DFT results

PBE+D3(BJ) gives Mo2V2O11 (R-3m, rhombohedral) (uniaxially strained by -1.5% along [0001]) an average transverse strain of 0.185 %. PBEsol predicts that Cu3Ni2 (I4/mmm, tetragonal) (uniaxially strained by +3% along [110]) has an average transverse strain of -1.124 %. PBEsol predicts that corundum-type In2O3 (R-3c, rhombohedral) (uniaxially strained by -1.5% along [0001]) has an average transverse strain of 0.401 %. PBE predicts that HgZnS2 (P3m1) (+1% uniaxial strain along [11-20]) has an average transverse strain of -0.306 %. PBE predicts that Zn4SeTe3 (R3m) (+1.5% uniaxial strain along [0001]) has an average transverse strain of -0.331 %. PBEsol gives CSi2 (P-3m1, trigonal) (uniaxially strained by +1.5% along [11-20]) an average transverse strain of -0.225 %. PBEsol predicts that ordered In0.5Ga0.5Te (I4/mcm, tetragonal) (uniaxially strained by +0.8% along [001]) has an average transverse strain of -0.238 %. PBEsol predicts that NbZrN2 (P4/mmm, tetragonal) (uniaxially strained by +1% along [001]) has an average transverse strain of -0.160 %.